Calculated properties

According to DFT-HSE06, V_N-As_N in GaN (charge 0, spin 1/2, about Cs symmetry, nucleus: Ga with 3 N at 1.94 to 1.99 Å, with the most spin, mean of 2 alike) (remark: the isotropic part lacks core polarization) has a ⁶⁹Ga A-tensor eigenvalue of least magnitude of 712 MHz, an intermediate-magnitude principal value of the ⁶⁹Ga hyperfine tensor of 715 MHz and a gallium-69 hyperfine parameter along the principal axis of strongest coupling of 825 MHz.